Q: What does r2SCAN meta-GGA give for MgMnN2 [I-42d]?
A: The ρ is 3.87 g cm⁻³, the cohesion energy is 4.23 eV atom⁻¹ and the total density of states (TDOS) at E<sub>F</sub> is 0.336 per eV per atom.

As measured, ThGeO4 (I41/a) has a density of 8.05 g/cm³ (scheelite (α), X-ray density).
Q: What does GGA-PBEsol give for ThGeO4 [I41/a]?
A: The ρ is 8.09 g cm⁻³.

Task: estimate the r2SCAN meta-GGA result for cubic perovskite RbPbF3 [Pm-3m].
Answer: ρ 5.26 g cm⁻³, energy relative to competing phases 61 meV per atom and cohesion energy 3.88 eV atom⁻¹

Q: What does r2SCAN meta-GGA give for Ac1 Al1 Au1 [Imm2, No. 44]?
A: The ρ is 9.76 g cm⁻³, the energy relative to competing phases is 22 meV per atom, the cohesion energy is 4.27 eV atom⁻¹ and the total density of states (TDOS) at E<sub>F</sub> is 0.49 per eV per atom.

Task: estimate the GGA-PBE result for Ni3 Ta1 [P2<sub>1</sub>/m, No. 11].
Answer: ρ 11.97 g cm⁻³, energy relative to competing phases 2 meV per atom, cohesion energy 5.97 eV atom⁻¹ and total density of states (TDOS) at E<sub>F</sub> 0.49 per eV per atom

Q: What does r2SCAN meta-GGA give for La2Fe2Co12Zn3 [Cm]?
A: The ρ is 8.18 g cm⁻³, the energy relative to competing phases is 104 meV per atom, the cohesion energy is 4.17 eV atom⁻¹ and the total density of states (TDOS) at E<sub>F</sub> is 0.55 per eV per atom.

Task: estimate the r²SCAN+rVV10 result for CaCu2O2 [I41/amd].
Answer: ρ 5.16 g cm⁻³, energy relative to competing phases 86 meV per atom and cohesion energy 4.80 eV atom⁻¹

Task: estimate the r2SCAN meta-GGA result for TcRh4Ga5 [C2/m].
Answer: ρ 10.50 g cm⁻³, energy relative to competing phases 5 meV per atom, cohesion energy 4.85 eV atom⁻¹ and total density of states (TDOS) at E<sub>F</sub> 0.23 per eV per atom

Task: estimate the r2SCAN meta-GGA result for KAlW2O8 [P-3m1].
Answer: ρ 4.96 g cm⁻³, energy relative to competing phases 11 meV per atom and cohesion energy 6.15 eV atom⁻¹

Task: estimate the r²SCAN+rVV10 result for C2 Ti1 U1 [Pnma, No. 62].
Answer: ρ 10.15 g cm⁻³, cohesion energy 7.16 eV atom⁻¹ and total density of states (TDOS) at E<sub>F</sub> 0.64 per eV per atom

In experiments on NaF (cubic, Fm-3m), the density is 2.804 g/cm³ (single crystal, 300 K).
Task: estimate the r²SCAN+D3 result for CsCl-type sodium fluoride.
Answer: ρ 3.28 g cm⁻³

Q: What does r²SCAN+rVV10 give for Au2 Cs3 I1 [Cmmm, No. 65]?
A: The ρ is 6.28 g cm⁻³ and the cohesion energy is 2.69 eV atom⁻¹.

Q: What does GGA-PBE give for B1 F7 Pb2 [Fdd2, No. 43] (non-spin-polarized)?
A: The ρ is 4.90 g cm⁻³ and the cohesion energy is 4.58 eV atom⁻¹.

Q: What does r²SCAN+rVV10 give for B2 Mg1 O6 Sn2 [R-3, No. 148]?
A: The ρ is 4.25 g cm⁻³, the energy relative to competing phases is 33 meV per atom and the cohesion energy is 5.80 eV atom⁻¹.

Q: What does GGA-PBE give for Tl3BO3 [P63/m]?
A: The ρ is 7.42 g cm⁻³, the energy relative to competing phases is -44 meV per atom and the cohesion energy is 4.43 eV atom⁻¹.

Q: What does r2SCAN meta-GGA give for Cu2 Ga1 In1 S4 [I-4, No. 82]?
A: The ρ is 4.59 g cm⁻³, the energy relative to competing phases is 4 meV per atom and the cohesion energy is 3.78 eV atom⁻¹.

Task: estimate the r2SCAN meta-GGA result for Cr1 Hf1 Li1 Se4 [P2/m, No. 10].
Answer: ρ 5.92 g cm⁻³, energy relative to competing phases 5 meV per atom and cohesion energy 4.38 eV atom⁻¹

Q: What does r²SCAN+rVV10 give for Mn1 Ni1 S2 [Pna2<sub>1</sub>, No. 33]?
A: The ρ is 3.96 g cm⁻³, the energy relative to competing phases is 78 meV per atom and the cohesion energy is 4.36 eV atom⁻¹.

Q: What does r2SCAN meta-GGA give for Mo1 Ti2 Zn1 [Fm-3m, No. 225]?
A: The ρ is 6.89 g cm⁻³, the energy relative to competing phases is 37 meV per atom, the cohesion energy is 4.29 eV atom⁻¹ and the total density of states (TDOS) at E<sub>F</sub> is 1.01 per eV per atom.

Q: What does GGA-PBE give for Ti4TaSi3 [I4/mcm]?
A: The ρ is 6.07 g cm⁻³, the energy relative to competing phases is 38 meV per atom, the cohesion energy is 6.07 eV atom⁻¹ and the total density of states (TDOS) at E<sub>F</sub> is 0.69 per eV per atom.

Task: estimate the r2SCAN meta-GGA result for Au1 Ge1 Mn2 [P4/mmm, No. 123].
Answer: ρ 9.87 g cm⁻³, cohesion energy 3.59 eV atom⁻¹ and total density of states (TDOS) at E<sub>F</sub> 0.366 per eV per atom

Task: estimate the r2SCAN meta-GGA result for LaAgGa [Imm2].
Answer: ρ 7.43 g cm⁻³, energy relative to competing phases -5 meV per atom, cohesion energy 3.78 eV atom⁻¹ and total density of states (TDOS) at E<sub>F</sub> 0.44 per eV per atom

Task: estimate the r2SCAN meta-GGA result for As2 Mn4 S1 [Pmmn, No. 59].
Answer: ρ 4.60 g cm⁻³ and cohesion energy 3.67 eV atom⁻¹

Q: What does r²SCAN+U give for CoMnO2 [Fd-3m]?
A: The ρ is 5.89 g cm⁻³ and the energy relative to competing phases is 12 meV per atom.

Task: estimate the r2SCAN meta-GGA result for Ga1 Mn1 Y1 [P4/nmm, No. 129].
Answer: ρ 5.69 g cm⁻³, energy relative to competing phases -7 meV per atom, cohesion energy 3.91 eV atom⁻¹ and total density of states (TDOS) at E<sub>F</sub> 0.46 per eV per atom

Task: estimate the r2SCAN meta-GGA result for Gd1 Re4 Si2 [P4<sub>2</sub>/mnm, No. 136].
Answer: ρ 14.16 g cm⁻³, energy relative to competing phases -89 meV per atom, cohesion energy 6.70 eV atom⁻¹ and total density of states (TDOS) at E<sub>F</sub> 0.52 per eV per atom

Q: What does r2SCAN meta-GGA give for RbAg3O2 [I-4m2]?
A: The ρ is 5.37 g cm⁻³ and the cohesion energy is 2.91 eV atom⁻¹.

When Tl2O3 (Ia-3) is measured, the density is 10.11 g/cm³ and the cohesive energy is 3.12 eV per atom (heats of formation).
Q: What does GGA-PBE give for Tl2O3 [R-3c] (no spin)?
A: The ρ is 10.08 g cm⁻³, the cohesion energy is 3.28 eV atom⁻¹ and the total density of states (TDOS) at E<sub>F</sub> is 0.09 per eV per atom.

Q: What does r2SCAN meta-GGA give for Be1 Pd6 Tl2 [Fm-3m, No. 225]?
A: The ρ is 12.26 g cm⁻³, the cohesion energy is 3.92 eV atom⁻¹ and the total density of states (TDOS) at E<sub>F</sub> is 0.10 per eV per atom.

Task: estimate the rev-vdW-DF2 result for As1 Rb1 S1 Se1 [Cm, No. 8].
Answer: ρ 3.69 g cm⁻³

Q: What does r2SCAN meta-GGA give for KNi2P2 [I4/mmm]?
A: The ρ is 3.93 g cm⁻³, the energy relative to competing phases is 31 meV per atom, the cohesion energy is 3.95 eV atom⁻¹ and the total density of states (TDOS) at E<sub>F</sub> is 0.46 per eV per atom.

Task: estimate the r2SCAN meta-GGA result for Ba2 Bi2 Zn1 [Ibam, No. 72].
Answer: ρ 6.62 g cm⁻³, energy relative to competing phases -49 meV per atom and cohesion energy 2.96 eV atom⁻¹